Crystal & Case & Method & Remark & IAO atomic charge of silicon in the electronic ground state [e] \\
\hline
SiO$_2$-covered Si(111) & Si atom (bonded to 1 H at 1.50 Å, 1 O at 1.75 Å and 3 Si at 2.35 to 2.54 Å; bonded to the added H; 0.4 Å into the Si from the interface) at interstitial H (charge -1; 0.6 Å into the amorphous SiO2 from the interface) in a stack & HSE06 & one small model of the interface & 0.54 \\